When ordered Hf0.5Ti0.5Si2 (space group F222, No. 22) is calculated with DFT-PBE, the longest Si bond length in the first coordination shell is 3.305 Å.
We ran DFT-PBE on ordered Mg0.25Cd0.75Se (space group Amm2, No. 38) (uniaxially strained by -1.5% along [100]) and found that its lattice constant a is 4.291 Å, its cell length b is 8.697 Å, its cell length c is 12.41 Å, its density ρ is 4.857 g/cm³, its mean NN distance is 2.640 Å and its d_min(Cd–first shell) is 2.667 Å.
We ran PET-OMAD-S (machine-learned potential) on ordered Ge0.5Si0.5O2 (space group Cmmm, No. 65) and found that its cell volume per atom is 8.6 Å3/atom.
When scandium orthotantalate (space group Pc, No. 7) is calculated with SevenNet-l3i5 (machine-learned potential), the lowest zone-centre optic mode frequency (negative when imaginary) is 84.99 1/cm.